Calculated properties

Task: estimate the HSE06 ΔSCF on r2SCAN+rVV10 geometries result for a surface Al atom (bonded to 3 O and F, and to F of the adsorbate; 3.2 Å below the adsorbate-free surface's top heavy atom) beside reacted F2 (split into 2 × F (on Al)) on amorphous Al2O3 with 7.2 F per nm² (coverage 0.90 per nm²) (remark: its lab check passed, but had no case like this; one small patch, and a learned potential made the glass; the surface is metastable, as it has a lower form; its calibration, in a metal, may not carry over; other products may be lower).
Answer: BE(Al 2p3/2) relative to E_vac of the surface prior to adsorption (single-line experimental calibration) 82.13 eV